Crystal, System, Functional, Si-H distance in the transition state (breaking bond) [Å], Magnitude of the transition state's imaginary frequency (rigid slab) [cm-1], Net Bader charge on the adsorbate in the transition state [e], Zero-point correction to the forward barrier [eV]
"loss of one H atom from adsorbed SiH₄ to the Mo(110) surface, leaving SiH₃* and H*, at a N(CH₃)₂ precoverage of 2.7 per nm²", 1.12 nm² cell, rev-vdW-DF2, 1.89, 284, -0.78, -0.03